DFT results

BaNiCuGe2 (I-4m2) | DFT (r2SCAN) | 4s-projected electron count per Ge site in the occupied bands: 1.7 | centroid of the occupied Ge 4s PDOS (EF = 0): -8.64 eV | 4p-projected electron count per Ge site in the occupied bands: 3.4 | centroid of the occupied Ge 4p PDOS (EF = 0): -2.77 eV
Sc6CSe3S2 (C2/m) | DFT (r2SCAN) | 3d-projected electron count per Sc site in the occupied bands: 1.9 | centroid of the occupied Sc 3d PDOS (EF = 0): -3.35 eV | 2p-projected electron count per C site in the occupied bands: 3.5 | centroid of the occupied C 2p PDOS (EF = 0): -2.98 eV | 4p-projected electron count per Se site in the occupied bands: 4.8 | centroid of the occupied Se 4p PDOS (EF = 0): -4.62 eV
EuAt2·2H2O (C2/c) | DFT (r2SCAN) | 5d-projected electron count per Eu site in the occupied bands: 0.8 | occupied Eu 5d band center relative to the valence band maximum: -4.44 eV | 4f-projected electron count per Eu site in the occupied bands: 7.0 | occupied Eu 4f band center relative to the valence band maximum: -0.07 eV | 2p-projected electron count per O site in the occupied bands: 4.9 | occupied O 2p band center relative to the valence band maximum: -8.24 eV
ordered K0.5Na0.5BH4 (R-3m) | DFT (r2SCAN) | 3p-projected electron count per K site in the occupied bands: 6.0 | occupied K 3p band center relative to the valence band maximum: -10.94 eV | 2p-projected electron count per B site in the occupied bands: 2.9 | occupied B 2p band center relative to the valence band maximum: -0.81 eV | 1s-projected electron count per H site in the occupied bands: 1.0 | occupied H 1s band center relative to the valence band maximum: -1.99 eV
GaAl2B28 (P1) | DFT (r2SCAN) | 4s-projected electron count per Ga site in the occupied bands: 1.1 | centroid of the occupied Ga 4s PDOS (EF = 0): -4.15 eV | 4p-projected electron count per Ga site in the occupied bands: 1.1 | centroid of the occupied Ga 4p PDOS (EF = 0): -6.45 eV | 3p-projected electron count per Al site in the occupied bands: 1.3 | centroid of the occupied Al 3p PDOS (EF = 0): -8.10 eV
Ni11Ge2Se4 (P4mm) | r²SCAN+rVV10 | 4p-projected electron count per Se site in the occupied bands: 4.5 | centroid of the occupied Se 4p PDOS (EF = 0): -4.73 eV
Sc3Zr3CuTe2 (P-62m) | DFT (r2SCAN) | 3d-projected electron count per Sc site in the occupied bands: 1.9 | centroid of the occupied Sc 3d PDOS (EF = 0): -1.36 eV | 4d-projected electron count per Zr site in the occupied bands: 3.4 | centroid of the occupied Zr 4d PDOS (EF = 0): -1.73 eV | 3d-projected electron count per Cu site in the occupied bands: 9.6 | centroid of the occupied Cu 3d PDOS (EF = 0): -3.56 eV
Co2Ni9Ga (P4/mmm) | DFT (r2SCAN) | 3d-projected electron count per Co site in the occupied bands: 7.7 | centroid of the occupied Co 3d PDOS (EF = 0): -3.06 eV | 3d-projected electron count per Ni site in the occupied bands: 8.8 | centroid of the occupied Ni 3d PDOS (EF = 0): -2.36 eV | 4s-projected electron count per Ga site in the occupied bands: 1.3 | centroid of the occupied Ga 4s PDOS (EF = 0): -7.71 eV
Fe4Au (I4/m) | DFT (r2SCAN) | 3d-projected electron count per Fe site in the occupied bands: 6.7 | centroid of the occupied Fe 3d PDOS (EF = 0): -2.76 eV | 5d-projected electron count per Au site in the occupied bands: 9.6 | centroid of the occupied Au 5d PDOS (EF = 0): -5.57 eV
Ag3Zn4Ga2 (P3m1) | DFT (r2SCAN) | 4d-projected electron count per Ag site in the occupied bands: 9.8 | centroid of the occupied Ag 4d PDOS (EF = 0): -5.34 eV | 3d-projected electron count per Zn site in the occupied bands: 10 | centroid of the occupied Zn 3d PDOS (EF = 0): -7.70 eV | 4s-projected electron count per Ga site in the occupied bands: 1.3 | centroid of the occupied Ga 4s PDOS (EF = 0): -5.95 eV
MgOs2O6 (P42/mnm) | DFT (r2SCAN) | 5d-projected electron count per Os site in the occupied bands: 5.3 | occupied Os 5d band center relative to the valence band maximum: -4.56 eV | 2p-projected electron count per O site in the occupied bands: 5.0 | occupied O 2p band center relative to the valence band maximum: -4.66 eV
U3Hf2ZrN6 (C2/m) | DFT (r2SCAN) | 4d-projected electron count per Zr site in the occupied bands: 2.3 | centroid of the occupied Zr 4d PDOS (EF = 0): -3.95 eV | 2p-projected electron count per N site in the occupied bands: 3.9 | centroid of the occupied N 2p PDOS (EF = 0): -4.60 eV
Y4ScIn (P21/m) | DFT (r2SCAN) | 4d-projected electron count per Y site in the occupied bands: 2.1 | centroid of the occupied Y 4d PDOS (EF = 0): -1.04 eV | 3d-projected electron count per Sc site in the occupied bands: 1.7 | centroid of the occupied Sc 3d PDOS (EF = 0): -0.79 eV | 5s-projected electron count per In site in the occupied bands: 1.2 | centroid of the occupied In 5s PDOS (EF = 0): -5.67 eV
Ba2Cd(BO3)2 (C2/m) | DFT (r2SCAN) | 2p-projected electron count per O site in the occupied bands: 5.2 | occupied O 2p band center relative to the valence band maximum: -2.36 eV
BaSrZnF6 (P-31c) | DFT (r2SCAN) | 5p-projected electron count per Ba site in the occupied bands: 5.9 | occupied Ba 5p band center relative to the valence band maximum: -9.25 eV | 3d-projected electron count per Zn site in the occupied bands: 10 | occupied Zn 3d band center relative to the valence band maximum: -2.50 eV | 2p-projected electron count per F site in the occupied bands: 5.8 | occupied F 2p band center relative to the valence band maximum: -1.81 eV
Na2Cr2SiSe6 (C2/m) | DFT (r2SCAN) | 3d-projected electron count per Cr site in the occupied bands: 4.7 | occupied Cr 3d band center relative to the valence band maximum: -1.93 eV | 3p-projected electron count per Si site in the occupied bands: 2.3 | 4p-projected electron count per Se site in the occupied bands: 4.7 | occupied Se 4p band center relative to the valence band maximum: -2.54 eV